First-principles data

According to r2SCAN+rVV10, β-magnesium chloride has a shear modulus of 14 GPa and a Young's modulus of 35 GPa.

At the r2SCAN level, Y2NiGaGe5 [Amm2, No. 38] shows a shear modulus of 56 GPa and a Young's modulus of 138 GPa.

At the r2SCAN+rVV10 level, Y2Sc2O [P4/mmm, No. 123] shows a shear modulus of 48 GPa and a Young's modulus of 117 GPa.

According to r2SCAN, Sc2Pd3Sn [P-3m1, No. 164] has a shear modulus of 41 GPa and a Young's modulus of 112 GPa.